Task: estimate the GFN1-xTB (tight binding) result for rhombohedral SnSi6Ge7 (space group R3m, No. 160) (+2% uniaxial strain along [0001]).
Answer: cell volume per atom 24.0 Å³ per atom

Q: What does PBE+D3(BJ) give for trigonal In2Ga3AlSb6 (space group P3m1, No. 156)?
A: The bulk modulus is 47 GPa.

Q: What does DFT (LDA) give for monoclinic H2PbNi2As2O10 (space group C2/m, No. 12) (remark: not the ground state; doubtful: it includes the strain energy of another functional's geometry)?
A: The formation enthalpy is -1.25 eV per atom.

Q: What does vdW-DF-C09 give for orthorhombic AuSn4 (space group Ccce, No. 68)?
A: The calculated energy band gap is 0.00 eV.